First-principles data

Q: What does r²SCAN give for the 99Ru Mössbauer spectrum of Sc4NiRu2Sn in R-3m?
A: The Ru isomer shift δ (vs. Ru metal) is -0.03 mm/s, the Mössbauer quadrupole coupling of ruthenium is -0.05 mm/s, the Ru-site Vzz is -0.65 ×10²¹ V/m² and the (Vxx − Vyy)/Vzz at the Ru site is 0.00.

Task: estimate the r²SCAN result for Ru-99 Moessbauer spectrometry of tetragonal Sc₂MgRuC in #123.
Answer: Ru isomer shift δ (vs. Ru metal) -0.03 mm/s, Mössbauer quadrupole coupling of ruthenium -1.49 mm/s, Ru-site Vzz -19.2 ×10²¹ V/m² and (Vxx − Vyy)/Vzz at the Ru site 0.00

Q: What does r²SCAN give for Ru-99 Moessbauer spectrometry of orthorhombic BaLa₂Ru in #59?
A: The Ru isomer shift δ (vs. Ru metal) is 0.20 mm/s, the Mössbauer quadrupole coupling of ruthenium is 0.58 mm/s, the Ru-site Vzz is 7.49 ×10²¹ V/m² and the (Vxx − Vyy)/Vzz at the Ru site is 0.48.

Q: What does r²SCAN give for Ru-99 Moessbauer spectrometry of tetragonal BaRuZn₂Ga in #123?
A: The Ru isomer shift δ (vs. Ru metal) is -0.26 mm/s, the Mössbauer quadrupole coupling of ruthenium is 0.03 mm/s, the Ru-site Vzz is 0.43 ×10²¹ V/m² and the (Vxx − Vyy)/Vzz at the Ru site is 0.00.

Q: What does r²SCAN give for Ru-99 Moessbauer spectrometry of hexagonal Y₁₀RuIn₃ in #194?
A: The Ru isomer shift δ (vs. Ru metal) is 0.32 mm/s, the Mössbauer quadrupole coupling of ruthenium is 0.98 mm/s, the Ru-site Vzz is 12.6 ×10²¹ V/m² and the (Vxx − Vyy)/Vzz at the Ru site is 0.00.

Task: estimate the r²SCAN result for Ru-99 Moessbauer spectrometry of monoclinic CaRuGe₂ in #11.
Answer: Ru isomer shift δ (vs. Ru metal) -0.41 mm/s, Mössbauer quadrupole coupling of ruthenium -0.25 mm/s, Ru-site Vzz -3.26 ×10²¹ V/m² and (Vxx − Vyy)/Vzz at the Ru site 0.73

Q: What does r²SCAN give for the 99Ru Mössbauer spectrum of La8Co3Ru in Cm?
A: The Ru isomer shift δ (vs. Ru metal) is 0.10 mm/s, the Mössbauer quadrupole coupling of ruthenium is -0.16 mm/s, the Ru-site Vzz is -2.07 ×10²¹ V/m² and the (Vxx − Vyy)/Vzz at the Ru site is 0.15.

Q: What does r²SCAN give for Ru-99 Moessbauer spectrometry of tetragonal Sc₆RuCu in #139?
A: The Ru isomer shift δ (vs. Ru metal) is 0.18 mm/s, the Mössbauer quadrupole coupling of ruthenium is -0.27 mm/s, the Ru-site Vzz is -3.51 ×10²¹ V/m² and the (Vxx − Vyy)/Vzz at the Ru site is 0.00.

Task: estimate the r²SCAN result for the 99Ru Mössbauer spectrum of La4RuIr2 in C2/m.
Answer: Ru isomer shift δ (vs. Ru metal) -0.03 mm/s, Mössbauer quadrupole coupling of ruthenium -0.61 mm/s, Ru-site Vzz -7.91 ×10²¹ V/m² and (Vxx − Vyy)/Vzz at the Ru site 0.69

Task: estimate the r²SCAN result for Ru-99 Moessbauer spectrometry of tetragonal Ta₂NiRu in #139.
Answer: Ru isomer shift δ (vs. Ru metal) 0.15 mm/s, Mössbauer quadrupole coupling of ruthenium -0.04 mm/s, Ru-site Vzz -0.55 ×10²¹ V/m² and (Vxx − Vyy)/Vzz at the Ru site 0.00

Q: What does r²SCAN give for Ru-99 Moessbauer spectrometry of tetragonal Zr₄Fe₃Ru in #123?
A: The Ru isomer shift δ (vs. Ru metal) is -0.01 mm/s and the Mössbauer quadrupole coupling of ruthenium is 0.02 mm/s.

Task: estimate the r²SCAN result for the 99Ru Mössbauer spectrum of YScRu4 in F-43m.
Answer: Ru isomer shift δ (vs. Ru metal) 0.17 mm/s, Mössbauer quadrupole coupling of ruthenium -0.14 mm/s, Ru-site Vzz -1.81 ×10²¹ V/m² and (Vxx − Vyy)/Vzz at the Ru site 0.00

Q: What does r²SCAN give for Ru-99 Moessbauer spectrometry of tetragonal Ru₂SnGe in #123?
A: The Ru isomer shift δ (vs. Ru metal) is -0.71 mm/s, the Mössbauer quadrupole coupling of ruthenium is 0.06 mm/s, the Ru-site Vzz is 0.74 ×10²¹ V/m² and the (Vxx − Vyy)/Vzz at the Ru site is 0.00.

Task: estimate the r²SCAN result for Ru-99 Moessbauer spectrometry of orthorhombic Mn₄Co₃Ru in #47.
Answer: Ru isomer shift δ (vs. Ru metal) 0.08 mm/s, Mössbauer quadrupole coupling of ruthenium 0.27 mm/s, Ru-site Vzz 3.51 ×10²¹ V/m² and (Vxx − Vyy)/Vzz at the Ru site 0.47

Task: estimate the r²SCAN result for Ru-99 Moessbauer spectrometry of tetragonal NbRu₂Zn in #123.
Answer: Ru isomer shift δ (vs. Ru metal) -0.25 mm/s, Mössbauer quadrupole coupling of ruthenium -0.55 mm/s, Ru-site Vzz -7.13 ×10²¹ V/m² and (Vxx − Vyy)/Vzz at the Ru site 0.00

Task: estimate the r²SCAN result for Ru-99 Moessbauer spectrometry of tetragonal Pu₂RuPt₃Si₄ in #115.
Answer: Ru isomer shift δ (vs. Ru metal) -0.38 mm/s, Mössbauer quadrupole coupling of ruthenium -0.34 mm/s, Ru-site Vzz -4.42 ×10²¹ V/m² and (Vxx − Vyy)/Vzz at the Ru site 0.13

Task: estimate the r²SCAN result for Ru-99 Moessbauer spectrometry of orthorhombic TbRuSi in #62.
Answer: Ru isomer shift δ (vs. Ru metal) -0.24 mm/s, Mössbauer quadrupole coupling of ruthenium 0.59 mm/s, Ru-site Vzz 7.62 ×10²¹ V/m² and (Vxx − Vyy)/Vzz at the Ru site 0.12

Task: estimate the r²SCAN result for Ru-99 Moessbauer spectrometry of orthorhombic Nb₃RuIr₂ in #65.
Answer: Ru isomer shift δ (vs. Ru metal) -0.02 mm/s, Mössbauer quadrupole coupling of ruthenium 0.42 mm/s, Ru-site Vzz 5.43 ×10²¹ V/m² and (Vxx − Vyy)/Vzz at the Ru site 0.02

Q: What does r²SCAN give for Ru-99 Moessbauer spectrometry of tetragonal Hf₃NbRu₂ in #123?
A: The Ru isomer shift δ (vs. Ru metal) is -0.08 mm/s, the Mössbauer quadrupole coupling of ruthenium is -0.09 mm/s, the Ru-site Vzz is -1.22 ×10²¹ V/m² and the (Vxx − Vyy)/Vzz at the Ru site is 0.00.

Task: estimate the r²SCAN result for Ru-99 Moessbauer spectrometry of cubic ScRuRhIn in #216.
Answer: Ru isomer shift δ (vs. Ru metal) -0.57 mm/s and Mössbauer quadrupole coupling of ruthenium 0.00 mm/s

Q: What does r²SCAN give for Ru-99 Moessbauer spectrometry of tetragonal RuRh₄Pt₄ in #139?
A: The Ru isomer shift δ (vs. Ru metal) is -0.15 mm/s, the Mössbauer quadrupole coupling of ruthenium is 0.06 mm/s, the Ru-site Vzz is 0.73 ×10²¹ V/m² and the (Vxx − Vyy)/Vzz at the Ru site is 0.00.

Q: What does r²SCAN give for Ru-99 Moessbauer spectrometry of cubic TiNbRu₂ in #225?
A: The Ru isomer shift δ (vs. Ru metal) is 0.02 mm/s and the Mössbauer quadrupole coupling of ruthenium is 0.00 mm/s.

Task: estimate the r²SCAN result for Ru-99 Moessbauer spectrometry of tetragonal RhRuO₄ in #109.
Answer: Ru isomer shift δ (vs. Ru metal) -0.15 mm/s, Mössbauer quadrupole coupling of ruthenium 1.06 mm/s, Ru-site Vzz 13.7 ×10²¹ V/m² and (Vxx − Vyy)/Vzz at the Ru site 0.56

Task: estimate the r²SCAN result for the 99Ru Mössbauer spectrum of MnRuP in Pnma.
Answer: Ru isomer shift δ (vs. Ru metal) -0.34 mm/s